formula	space group	case	theory	remark	result
BaCuP2O7	No. 2	(010) slab, top layer 2 O, then Cu, from the bulk band edges	r2SCAN meta-GGA	-	EA 4.89 eV
Ba3CaIr2O9	P-3m1	(0001) surface, ending in half a plane of Ca over Ba	r2SCAN meta-GGA	-	sphere-integrated magnetisation of the outermost iridium atoms 0.77 μ_B
zinc-blende BAs	No. 216	migration of the H interstitial, 1+ charge state	r2SCAN meta-GGA	-	migration energy (Em) for three-dimensional transport 0.76 eV
CuAuSe4	No. 11	small electron polaron	r2SCAN meta-GGA	no self-trapped carrier was found	self-trapping energy EST 0.00 eV